SevenNet-l3i5 (machine-learned potential) predicts that a neutral Al vacancy in A15 Mo3Al (Pm-3n) (32-atom cell, Mo-rich) has a ΔEf of 2.37 eV.
B3LYP predicts that LiNaO (F-43m, #216) has a calculated Eg of 5.11 eV.
DFT-r2SCAN gives a sheet of MnS2 (P-1) (2 layers) an electron affinity (EA) of 5.31 eV.
PBE+SOC predicts that a slab model of the (001) surface of Pd (about 10 Å thick, with Au for the outermost Pd) has an E_vac − EF of 5.21 eV.